| formula | space group | case | method | remark | result |
|---|---|---|---|---|---|
| Sc2AlB3N6 | P-6 | - | PET-OMAD-S+D3(BJ) (machine-learned potential) | - | ΔEf -0.95 eV per atom |
| intermetallic PdZn3 | P-6m2 | - | WC | - | density of states within about 0.2 eV of the Fermi energy 0.319 states/eV per atom; mean carrier speed at the Fermi energy 7.969 10⁵ m/s |
| Co3IrSiGe | Pm | - | SevenNet-0 (machine-learned potential) | - | VRH shear modulus G 34.96 GPa; E_Hill 98.05 GPa |
| GeSi3O8 | C2 | at the lattice parameters of SnSi3O8 | PBEsol | - | mean nearest-neighbour (NN) spacing 1.633 Å; average of the 4 shortest interatomic distances from the Ge site 1.742 Å |
| MgCdNF | P3m1 | -1.5% biaxial strain in the (0001) plane | PBEsol | - | unit-cell edge length a 3.457 Å; lattice parameter c 5.820 Å; theoretical density 4.679 g/cm^3; mean nearest-neighbour (NN) spacing 2.043 Å; shortest F–neighbor distance in the first coordination shell 2.036 Å; d_max from F to its first coordination shell 2.036 Å |
| SrCaTiSnO6 | Pmmm | - | r²SCAN | doubtful: it includes the strain energy of another functional's geometry | ΔEf -2.94 eV per atom |
| NaAlOSe | Pmm2 | on the lattice of AgAlOSe | PBE+D3(BJ) | - | mean carrier speed at the Fermi energy 6.015 10⁵ m/s |
| BAlN2 | P3m1 | - | PBEsol | - | theoretical minimum direct band gap 4.488 eV |
| Ge3Si3N8 | Pm | - | PBE+rVV10L | - | me* 0.37 m₀ |
| scotlandite (PbSO3) | - | -1% axial strain in the [001] direction | PBEsol | - | theoretical band gap 3.28 eV |
| SnSSe | - | sheet, +1.5% uniaxial strain in its plane, at right angles to a shortest lattice vector | MS2 | - | me* 0.37 m₀ |
| InGaAlP3 | Cm | +0.5% uniaxial strain along [010] | PBE+D3(BJ) | - | me* 0.37 m₀ |
| scandium copper aluminum oxide (ScCu2AlO4) | P2/m | - | MACE-MPA-0 (machine-learned potential) | - | VRH shear modulus G 58.22 GPa; E_Hill 154.4 GPa |
| Gd2AsP5 | C2/m | - | PBE+U | - | net magnetic moment μ 1.79 Bohr magnetons per atom |
| In3AlAs3Bi | Amm2 | - | PW91 | - | incompressibility 46 GPa |
| CdSn2ZnO4 | P4mm | on the lattice of MgSn2ZnO4 | PBE+D3(BJ) | - | theoretical band gap 0.93 eV |